Computed values

Crystal; Symmetry; Case; Method; Remark; ⁶⁹Ga A-tensor eigenvalue of least magnitude [MHz]; ⁶⁹Ga A-tensor eigenvalue of intermediate magnitude [MHz]; ⁶⁹Ga principal hyperfine coupling constant (largest in magnitude) [MHz]
wurtzite GaN; P63mc; Ca on Ga's site next to Mg on Ga's site, charge -1, spin 1/2, about Cs symmetry, nucleus: Ga with 4 N at 1.90 to 1.97 Å, 3.43 Å from the atom with the most spin, mean of 2 alike; HSE06; the isotropic part lacks core polarization; -2.22; -3.30; -3.75
AsGa; -; substitutional Pt on the Ga site (Pt_Ga), charge -2, spin 1/2, about Cs symmetry, nucleus: Ga with 4 As at 2.44 to 2.48 Å, 4.02 Å from the atom with the most spin, mean of 2 alike; HSE06; the isotropic part lacks core polarization; 35.9; 38.7; 47.4
beta-Ga2O3; C2/m; In on Ga's site next to a vacancy of Ga, charge -1, spin 1, on the Ga site with 4 O at a mean 1.84 Å and the Ga site with 6 O at a mean 2.00 Å, about Cs symmetry, nucleus: Ga with 6 O at 1.91 to 2.09 Å, 1.98 Å from the atom with the most spin, mean of 2 alike; HSE06; the isotropic part lacks core polarization; -42.0; -42.3; -42.8